Simulation summary

When rossite (CaV2O6·4H2O) is calculated with r2SCAN meta-GGA, the E_form is -1.8 eV/atom. When the neutral V_O defect in CsNbTeO6 in Ima2 (O-rich) is calculated with HSE06 hybrid DFT, the formation energy E_f is 2.2 eV.